Computed values

[DD-r2SCAN] gallium nitride (GaN), rhodium interstitial, net spin 2 μB at charge +1 and 1 μB at charge 0 (remark: such values missed their lab check): E_rel (q = +1, from the q = 0 geometry) = 0.92 eV
[LDA] perovskite superlattice with SrTiO₃ and SrHfO₃ layered parallel to the (001) plane, 1 and 1 cation planes in turn, stress-free, space group Pc (remark: not checked against measurements; its symmetry isn't settled): theoretical band gap = 2.32 eV
[r2SCAN+rVV10] AlN with 6.25% cation-site Ge doping compensated by 2.08% cation-site vacancies in the layered-hexagonal (h-BN-type) phase, layers held planar, stress-free, one quasi-random Al44Ge3N48 cell (remark: not checked against measurements): ΔE relative to wurtzite = 223.3 meV per formula unit
[B2GP-PLYP-D3(BJ)//ωB97X-D3(BJ)] the gas-phase dissociation RuCp → Ru + Cp (remark: not checked against measurements; an atom's spin-orbit lowering may be too small): bond dissociation energy D_0 = 3.43 eV
[ωB97M-V//ωB97X-D3(BJ)] loss of a neutral Zn atom from gaseous ZnO⁺ to give O⁺ (remark: not checked against measurements): fragmentation energy at 0 K = 6.03 eV
[LDA] perovskite SrTiO3 with 3 Ba for Sr in 4 formula units, lowest arrangement found, (001) film clamped to the lattice of SrMoO3, space group Pm, pseudocubic axes a ≤ b, single domain at 0 K and fixed strain (remark: the same calculation in r2SCAN+rVV10 missed its lab check; functionals disagree over twofold along one direction; for one orientation of the dopants; the cell is polar, so this may be a frozen ferroelectric's response; omits the quantum motion that keeps real SrTiO3 non-polar): lowest principal static dielectric constant = 78.0, second-largest principal static dielectric constant = 157, static dielectric constant εs (largest principal component) = 203
[r2SCAN+rVV10] polar Pca2₁ orthorhombic ZrO₂, (011) film at -2% biaxial strain, single domain, axis 1 the long one and 3 along the polarization as counted from fluorite: frozen-ion piezoelectric stress coefficient e33 = 0.68 C m⁻², ion-relaxation contribution to e33 = -2.53 C m⁻², clamped-ion elastic stiffness C33 = 444 GPa
[r²SCAN] amorphous InGaZnO4 (cooled at 270 K/ps), Zn atom (bonded to 4 O; 3.15 Å from the defect) (the lower in coupling of 2 such) at interstitial H (charge +1; as a hydroxyl; nearest metals Ga at 2.4 Å, Zn at 2.4 Å, Zn at 2.6 Å, Zn at 2.9 Å and Zn at 3.2 Å) (remark: such values missed their lab check; a learned potential made the glass): ⁶⁷Zn C_Q = 14.4 MHz, electric field gradient asymmetry parameter = 0.57
[r2SCAN-D4//ωB97X-D3(BJ)] gas-phase dissociative ionization e⁻ + EtCOMe → CH3CO⁺ + C2H5 + 2 e⁻, parent molecule: 2-butanone: thermochemical threshold Eth(0 K) = 10.29 eV
[rev-vdW-DF2] reaction Ti(CH3CH(CH3)O)(NH)* → Ti(CH3CH(CH3)OH)N* on N/Ti-terminated TiN(100) (remark: this method missed its lab check): Ea from the adsorbed reactant = 2.28 eV
[HSE06] m-hafnia, nickel on the hafnium site, in its lowest form at each charge (remark: the spin is unsure; the supercell may bias an open shell's anisotropy; not checked against measurements): hydrostatic strain-induced shift in formation energy for charge state q = 0 at ΔV/V = -1.5% = -26 meV, hydrostatic strain-induced shift in formation energy for charge state q = 0 at ΔV/V = +1.5% = 32 meV, strain-induced shift in formation energy under -2% in-plane biaxial strain on (001), charge state q = 0 = -257 meV, strain-induced shift in formation energy under +2% in-plane biaxial strain on (001), charge state q = 0 = 141 meV, ΔEf (q = 0) at -1% strain under uniaxial stress along [100] = 2 meV, ΔEf (q = 0) at +1% strain under uniaxial stress along [100] = -2 meV
[transition-state theory on r2SCAN+rVV10 (no better than guessing on published processes)] amorphous WO3 with 4.1 OH per nm² (a model of tungsten's native oxide) versus amorphous Si3N4 with 4.3 NH2 and 4.3 NH per nm², initial uptake of MoF6 with no inhibitor, precursor at 10 Pa (remark: this method missed its lab check on sticking probabilities; first steps on ideal surfaces, not a film's selectivity; one patch of a glass that a learned potential made; the limits are for a further step that takes 1 s or no time; the slab has a lower form; this approach missed its lab check on selectivity; uptake on oxidised W may be too high): lower end of the estimated range of log10 of the oxidised W versus Si₃N₄ uptake-rate ratio at 250 °C = -7.3, lower end of the estimated range of log10 of the oxidised W versus Si₃N₄ uptake-rate ratio at 400 °C = -6.1, lower end of the estimated range of log10 of the oxidised W versus Si₃N₄ uptake-rate ratio at 550 °C = -4.8, upper limit of log10 of the uptake rate on oxidised W over that on Si₃N₄ at 250 °C = 0.2, upper limit of log10 of the uptake rate on oxidised W over that on Si₃N₄ at 400 °C = 1.0, upper limit of log10 of the uptake rate on oxidised W over that on Si₃N₄ at 550 °C = 1.7
[PBEsol] lone rhodium adatom at a B step on Rh(111) whose edge has zinc in every second site (remark: the adatom is metastable, as it's lower once it enters or rearranges the surface; the added element's arrangement is assumed): minimum Rh distance at the step's foot = 2.52 Å, Bader net atomic charge at the bottom of the step = -0.07 e, magnitude of the Hirshfeld spin moment at the step's foot = 0.00 Bohr magnetons
[HSE06 (partly with r2SCAN force constants) + T-matrix and Boltzmann transport] aluminum nitride (AlN), phosphorus on the aluminum site, charge +2, no free-carrier scattering, 1e20 defects/cm³, averaged over directions (remark: the same calculation in r2SCAN missed its lab check on dopants that give free carriers; the defect's scattering is probably a little low): lattice thermal conductivity at 300 K with defect scattering from force-constant changes only = 256 W/m-K
[vdW-DF2] AlMe2Cl adsorbed on bare NiSi(010), in the setting Pnma, whose b is the shortest axis, coverage 0.89 per nm², intact (remark: not checked against measurements; the thin slab distorts; the surface is metastable, as it has a lower form; at best metastable, as a reacted form is lower in r2SCAN+rVV10): adsorption energy relative to ½ [AlMe2Cl]2 = -0.11 eV
[rev-vdW-DF2] H-terminated Si₀.₅Ge₀.₅(100)-(2×1) (one H per dimer atom), band of the bend of SiH bonded to Ge and two Si (mixed with the bend of SiH bonded to two Ge and Si; 2 modes per cell), 1.2 nm² cell (remark: one random arrangement of the alloy): intensity-weighted centroid of the harmonic frequencies = 594 cm⁻¹
[r²SCAN] Sc-doped InGaZnO₄ (R3m, 25% of Zn sites substituted, 3.1×10²¹ cm⁻³), crystal with Ga and Zn in separate layers, periodic array of neutral dopants, at the undoped r2SCAN lattice, no spin-orbit coupling (remark: the same calculation in HSE06 missed its lab check): m*_opt (electrons) = 0.659 mₑ, unscreened free-carrier plasma energy = 2.53 eV
[ωB97M-V//r2SCAN+rVV10] aniline adsorbed on bare MgO(100), coverage 0.71 per nm², intact: Ead (negative values indicate attraction to the surface) = -1.01 eV
[LDA on r2SCAN geometries] beryllium (Be) in P6₃/mmc, no. 194, growth-type intrinsic stacking fault (I1) on (0001) (remark: not checked against measurements): planar fault energy = 230 mJ/m²
[ωB97M(2)//PBE0-D3(BJ)] gas-phase reaction ReF6 + NH3 → ReF5(NH2) + HF (remark: not checked against measurements; spin-orbit coupling is treated only roughly; the barrier from the reactants' complex may be much higher): apparent enthalpy barrier of the single step at 298 K, relative to infinitely separated reactants = 67.4 kJ mol⁻¹
[ωB97M-V//ωB97X-D3(BJ)] gaseous MoOCl, name: chlorooxomolybdenum (remark: not checked against measurements; a ground state's spin is unsure): EA_adiab = 1.53 eV, anion vertical electron detachment energy (VEDE) = 1.56 eV
[CCSD(T)//ωB97X-D3(BJ)] the gas-phase dissociative electron attachment e⁻ + AlBr3(NHMe2) → AlBr2(NHMe2)⁻ + Br (remark: not checked against measurements): thermochemical threshold Eth(0 K) = 3.06 eV
[PBE0-D3(BJ)/SMD//B3LYP-D4 with no outer waters] aqueous conversion of [Sr(OH)2(H2O)6] (distorted square antiprismatic, singlet) to [Sr(OH)2(H2O)5] (capped trigonal prismatic, singlet), balanced by liquid water (remark: not checked against measurements): standard Gibbs energy difference (products − reactants) at 25 °C = -3.1 kJ mol⁻¹
[r2SCAN+rVV10] single Ir atom on freestanding graphene with a four-atom vacancy (one C atom and its three neighbours missing) (remark: not checked against measurements; the atom falls into the opening, which then holds it; leaving the opening costs more): through-plane migration barrier across the sheet from the landing site = 0.00 eV